Task: estimate the r²SCAN+rVV10 result for the reaction MoCl5 → MoCl4* + Cl* at a full inhibitor layer of 3-hexyne (bound by hexyne → C6H9* + ½ H2; 3.2 per nm²), less one molecule per cell, on bare Ru(0001) (1.57 nm² cell) (remark: not checked against measurements).
Answer: reaction energy (from the separated reactants to the adsorbed products) -3.92 eV

Q: What does optB88-vdW//rev-vdW-DF2 give for the reaction Mo((CH3)3CN)* → Mo* + (CH3)3CN* on Mo(110) precovered with 10.7 O per nm² (in-plane cell area 1.12 nm²) (remark: this method puts whole depositions too far uphill; the layer rearranges into a higher form than its reference, and a lower one may exist; the layer has a lower arrangement that the search missed)?
A: The reaction energy (each species adsorbed separately) is -0.48 eV.